rock-salt HoAs(100) grown on monoclinic B<sub>4</sub>C(010)
functional: r²SCAN+rVV10
minimum interfacial distance: 2.03 Å